First-principles data

monoclinic fergusonite LuNbO4 (+1% (001) biaxial strain) was studied in r²SCAN, where its lowest optical phonon frequency at Γ (imaginary shown as negative) equals 108.8 1/cm.